First-principles data

At the r²SCAN+D3(BJ) level, AuScO2 [R-3m] shows a calculated minimum direct energy gap of 2.250 eV.
According to TM, Ca2HgO3 [Immm] has a CBM effective mass of 0.30 mₑ.
According to r2SCAN meta-GGA, Co4CuSe8 [F-43m] (-1% biaxial strain parallel to (111)) has a near-Fermi-level density of states (DOS, window half-width ≈ 0.4 eV) of 0.495 states/eV per atom, an elastic strain energy of 0.867 meV/atom and an average in-plane stress (σxx + σyy)/2 (tensile > 0) of -0.847 GPa.
According to DFT (PBEsol), CaAl2S4 (calcium thioaluminate) [I422] ([100] axis strained uniaxially by +1.6%) has a wavenumber of the lowest-lying optical phonon at the Brillouin zone centre (negative if imaginary) of 73.35 cm^-1, an average high-frequency dielectric constant of 5.239 and an isotropically averaged refractive index n(λ → ∞) of 2.289.
According to MACE-MPA-0 (machine-learned potential), CaSiSe3 [Pm-3m] has a polycrystalline longitudinal elastic wave velocity vl of 3.821 km s⁻¹, a transverse elastic wave velocity in the polycrystal of 1.653 km s⁻¹ and a Debye temperature from elastic constants of 193.0 K.
According to DFT-LDA, NiAu5 [C2/m] has a calculated band gap of 0.00 eV.
According to SevenNet-l3i5 (machine-learned potential), As4Te3 [R-3m] has a heat of formation of 0.02 eV per atom.
According to HSE06 hybrid DFT, Sn3Si5C8 [P3m1] (P = 1 GPa) has a calculated band gap of 0.00 eV.